First-principles data

According to rev-vdW-DF2, CH3C(CH)CHC(CH2)CH3* + O* → CH3C(C)CHC(CH2)CH3* + OH* on Ru(0001) has a C-H distance in the transition state (breaking bond) of 1.49 Å, a H-O distance in the transition state (forming bond) of 1.29 Å, a magnitude of the transition state's imaginary frequency (rigid slab) of 1590 cm-1, a net Bader charge on the adsorbate in the transition state of -1.41 e and a zero-point correction to the forward barrier of -0.12 eV.